Computed values

Task: estimate the r2SCAN meta-GGA result for NiHf4S8 (space group #12).
Answer: density of states at the Fermi level with spin-orbit coupling 0.25 per eV per atom and SOC-corrected cohesive energy 5.61 eV per atom

Task: estimate the r2SCAN+SOC result for C19H14FN3O3 (space group #2).
Answer: VB spin splitting 0.00 meV, valence-band spin-splitting strength αv 0.00 eV Å, magnitude of the conduction-band spin splitting 0.00 meV and spin-splitting coefficient α for conduction electrons 0.00 eV Å

Q: What does r2SCAN meta-GGA give for RhB (space group P63/mmc) (remark: metallic, and in good metals electrons carry most of the heat)?
A: The electronic thermal conductivity from the Wiedemann–Franz law at 300 K is 99 W/(m K), the bulk/shear modulus ratio is 2.59, the speed of sound (longitudinal) is 6.91 km/s, the transverse speed of sound is 3.49 km/s, the average sound velocity is 3.91 km/s, the TD is 539 K and the amorphous limit of the lattice thermal conductivity is 1.7 W/(m K).

Task: estimate the r2SCAN+U result for CrUF6 (space group #12).
Answer: effective valence band density of states (300 K) 4.2e+20 cm⁻³ and valence-band separation Ev1 − Ev2 within the VBM spin channel 0.87 eV